First-principles data

PET-OMAD-S (machine-learned potential) predicts that Ru7Ni (space group P-6m2, #187) (-1.5% biaxial strain in the (10-10) plane) has a strain energy Es of 11.63 meV per atom and a half-trace of the in-plane stress tensor (compression negative) of -9.800 GPa.